formula & case & method & remark & thermochemical threshold at 0 K [eV] \\
\hline
gas-phase DI channel e⁻ + TaHCl → 2e⁻ + TaH⁺ + Cl & - & r2SCAN-D4//ωB97X-D3(BJ) & not checked against measurements; a ground state's spin is unsure & 12.20 \\
MoBr3⁻ + Cl dissociation channel of electron attachment to an isolated MoClBr3 molecule & - & B2GP-PLYP-D3(BJ)//ωB97X-D3(BJ) & not checked against measurements & 1.00 \\
the gas-phase dissociative ionization e⁻ + SiF3(StBu) → SiF3⁺ + StBu + 2 e⁻ & - & B2GP-PLYP-D3(BJ)//ωB97X-D3(BJ) & not checked against measurements & 13.12 \\
the gas-phase ion-pair formation e⁻ + NbCl5(NH3) → NbCl4(NH3)⁺ + Cl⁻ + e⁻ & - & B2GP-PLYP-D3(BJ)//ωB97X-D3(BJ) & not checked against measurements & 6.77 \\
the gas-phase dissociative ionization e⁻ + NFBr2 → NFBr + Br⁺ + 2 e⁻ & - & CCSD(T)//ωB97X-D3(BJ) & not checked against measurements & 12.83 \\
gas-phase ion-pair formation e⁻ + SbMe2(NHMe) → SbMe(NHMe)⁺ + CH3⁻ + e⁻ & - & CCSD(T)//ωB97X-D3(BJ) & not checked against measurements & 8.90 \\
the gas-phase dissociative electron attachment e⁻ + AlBr3(NCMe) → AlBr3⁻ + MeCN & NCMe: acetonitrile & B2GP-PLYP-D3(BJ)//ωB97X-D3(BJ) & not checked against measurements & -0.28 \\
gas-phase EI fragmentation Zn(SH) + e⁻ → [SH]⁺ + Zn + 2e⁻ & - & B2GP-PLYP-D3(BJ)//ωB97X-D3(BJ) & not checked against measurements & 11.49 \\